Computed values

bare Cu(111) slab, In atom (bonded to 3 C, and to 3 Cu of the surface) of intact adsorbed InMe3, θ = 1.14 nm⁻² | RPBE ΔSCF on r2SCAN+rVV10 geometries (remark: its lab check passed, but had no case like this; its calibration, in a metal, may not carry over; at best metastable, as a reacted form is lower) | Fermi-referenced In 3d5/2 XPS binding energy calibrated to a single measured peak: 443.09 eV
Cl-covered Si(100)-p(2×1) with all dimers doubly occupied (one Cl per dimer Si), C atom (bonded to 3 H and N; one of 2 alike) of intact adsorbed 1,3-dimethylimidazol-2-ylidene, θ = 0.85 nm⁻² | PBEsol ΔSCF on r2SCAN+rVV10 geometries (remark: a bond of the surface opens) | C 1s BE (vs. E_vac of the adsorbate-free surface, one-point calibration to experiment): 291.20 eV
reaction NH3* → NH2* + H* on Ru(0001) precovered with 1.3 chd per nm², 1.59 nm² cell, chd: 1,3-cyclohexadiene | RPBE//rev-vdW-DF2 (remark: the search may have missed a lower arrangement of the layer; the clean surface's cell may differ in width) | transition-state destabilization relative to the clean surface, both energies referenced to the gas (positive = less stable): 0.14 eV
amorphous phase of In-Ga-Zn-O with 1:2:1 cation stoichiometry, O atom (bonded to 2 Ga and 2 Zn at 1.81 to 2.33 Å), no defects, quench #1 | DFT-r2SCAN (remark: such values missed their lab check; a learned potential made the glass) | ¹⁷O NMR quadrupolar coupling parameter C_Q: 2.84 MHz | EFG asymmetry parameter η: 0.50
amorphous SiO2 with 4.1 OH per nm², O atom (in a molecule with no bond to the surface; bonded to H and C; donating an H bond to O) of intact adsorbed tBuCOOH, coverage 0.69 per nm² | r2SCAN on r2SCAN+rVV10 geometries (remark: one small patch, and a learned potential made the glass; the surface is metastable, as it has a lower form) | O Bader charge (ground state): -1.27 e | final-state partial charge on O from Bader analysis, including the charge of the core hole: -0.76 e | ΔN_Bader of the adsorbate (core-hole state minus ground state, overestimates charge transfer): 0.11
the gas-phase ion-pair formation e⁻ + BH2(NHtBu) → BH(NHtBu)⁺ + H⁻ + e⁻ | B2GP-PLYP-D3(BJ)//ωB97X-D3(BJ) (remark: not checked against measurements) | thermochemical threshold at 0 K: 10.07 eV
gas-phase dissociative electron attachment e⁻ + TiF3(NMe2) → TiF3 + NMe2⁻ | B2GP-PLYP-D3(BJ)//ωB97X-D3(BJ) (remark: not checked against measurements) | thermochemical threshold at 0 K: 2.84 eV
otherwise clean Ge(001)-2×1, reaction GeH3* → GeH2* + H* (decomposition of an adsorbed fragment; the group's H moves to a surface Ge atom that is bonded to its site, and its Ge atom bonds to a surface Ge atom that is bonded to its site) at neighbouring atoms of two dimers in one row (Ge-GeH3 and Ge-H), 2.56 nm² cell | HSE06-D3(BJ)//r2SCAN+rVV10 (remark: not checked against measurements) | E_rxn to the product, at the best site located: -0.32 eV
amorphous phase of In-Ga-Zn-O with 1:1:4 cation stoichiometry, O atom (neighbours Ga at 1.85 Å (which has 4 O), Zn at 1.99 Å (4 O), Zn at 2.06 Å (4 O), Zn at 2.40 Å (4 O); 2.82 Å from the defect) at an O vacancy (charge 0; the missing O was bonded to 2 Ga and 1 Zn; nearest metals Ga at 1.4 Å, Ga at 1.6 Å, Zn at 1.7 Å, Ga at 3.1 Å and Ga at 3.5 Å) | DFT-r2SCAN (remark: such values missed their lab check; a learned potential made the glass) | ¹⁷O NMR quadrupolar coupling parameter C_Q: -3.32 MHz | EFG asymmetry parameter η: 0.87
bare amorphous HfO2, etch step *HfF + HF(g) → *HfF-F + H (on 1 O) (HF splitting its H-F bond; once the site has reacted with 1 HF), 1.19 nm² cell | RPBE//r2SCAN+rVV10 (remark: not checked against measurements; one patch of a glass that a learned potential made) | activation energy from the adsorbed state: 0.60 eV | transition-state energy vs. reactants at infinite separation: 0.44 eV | activation energy of the reverse reaction: 0.16 eV
a-Si3N4 with 4.3 NH2/nm² and 4.3 NH/nm², reaction N-H* + MoCl5 → N-MoCl4* + HCl at a full inhibitor layer of benzoic acid (bound by PhCOOH + NH2* → C7H5O2* + NH3; 4.3 per nm²), less one molecule per cell,, 1.16 nm² supercell, gas pressure 10 Pa | transition-state theory on HSE06-D3(BJ)//r2SCAN+rVV10 (remark: not checked against measurements; its edge-sharing tetrahedra may be unusually reactive; its electronic state is in doubt; one patch of a glass that a learned potential made; the slab has a lower form; with estimated vibrations) | log10 of the site-normalised net rate (s⁻¹) at 250 °C, parallel reactions not considered: -14.2 | log10 of the site-normalised net rate (s⁻¹) at 400 °C, parallel reactions not considered: -11.5 | log10 of the site-normalised net rate (s⁻¹) at 550 °C, parallel reactions not considered: -9.8
Al3Os2 in I4/mmm, tetragonal, osmium atoms randomly occupying aluminum lattice sites, 6.0 per 100 lattice sites, i.e. 10% of the Al sublattice, ferromagnetic initialization, static lattice, directionally averaged, two-current model | r2SCAN + Kubo-Greenwood on PBEsol geometries (remark: not checked against measurements; over 15% unsure, as the sampled cells differ; spin mixing could raise it; some moments ended antiparallel, which may not be the lowest order; this functional tends to overestimate metals' moments) | residual resistivity ρ_0: 232 μΩ cm | ratio of residual resistivity ρ_0 to defect content: 39 μΩ cm per % of sites